Simulation summary

According to MS2, the point defect Zn_Ga (next to 4 P) in Ga3P2Sb (space group P3m1, trigonal) (16.7% Zn-doped) has a N(E) within ~0.4 eV of EF of 0.160 states/eV per atom.
At the DFT (LDA) level, the point defect Vac_As^{0} in Ga3AsSb2 (space group P3m1, trigonal) (+3% biaxial strain in the (0001) plane (cubic {111}), 24-atom supercell) (remark: doubtful) shows a N(E) within ~0.4 eV of EF of 0.170 states/eV per atom.
According to DFT (LDA), Ta substituting for Mo (next to 8 Mo) in Mo3Re (space group P4/mmm) (16.7% Ta) has a N(E) within ~0.4 eV of EF of 0.736 states/eV per atom.
According to DFT-PBEsol, the point defect Nb_i^{0} in Nb5Se4 (space group I4/m, tetragonal) (27 atoms per supercell) has a N(E) within ~0.4 eV of EF of 0.566 states/eV per atom.
At the DFT-r2SCAN level, a neutral C interstitial in rock-salt HfN (space group Fm-3m) (32-atom cell) shows a N(E) within ~0.4 eV of EF of 0.260 states/eV per atom.
According to DFT-PBEsol, the point defect Au_Ru in face-centered cubic Ru (substitution level 1/27) has a N(E) within ~0.4 eV of EF of 0.989 states/eV per atom.
At the DFT-PBEsol level, HfMoNi2Si8 (space group P2/m, monoclinic) shows a N(E) within ~0.4 eV of EF of 0.391 states/eV per atom, a Hill shear modulus of 74.40 GPa, an E_VRH of 192.2 GPa and a highest Γ-point phonon frequency of the simulation cell of 448.5 1/cm.
According to rVV10, the point defect Vac_Ga^{0} in AuSb2GaTe5 (space group P3m1, trigonal) (36 atoms per supercell) has a N(E) within ~0.4 eV of EF of 0.505 states/eV per atom.
At the DFT-r2SCAN level, the point defect Au_Ru (next to 3 Cu, 3 Mo and 6 Ru) in MoRu3Cu2 (space group P-6m2, hexagonal) (8.33% Au-doped) shows a N(E) within ~0.4 eV of EF of 0.934 states/eV per atom.
At the vdW-DF-C09 level, Ge substituting for Si in C40 VSi2 (space group P6222) (16.7% Ge) shows a N(E) within ~0.4 eV of EF of 0.463 states/eV per atom.
At the DFT (LDA) level, Mg4P2Se (space group P4/mmm, tetragonal) shows a N(E) within ~0.4 eV of EF of 0.391 states/eV per atom.
According to DFT-PBEsol, the point defect Vac_Ru^{0} in orthorhombic RuB2 (24 atoms per supercell) has a N(E) within ~0.4 eV of EF of 0.265 states/eV per atom.